{"formula": "monoclinic Mg3LuSc2N3O3", "sg": "C2/m, no. 12", "xc": "r2SCAN+rVV10", "remark": "doubtful: it includes the strain energy of another functional's geometry", "mixing energy relative to MgScNO and MgLuNO in the P4/mmm structure [meV per atom]": 8.109}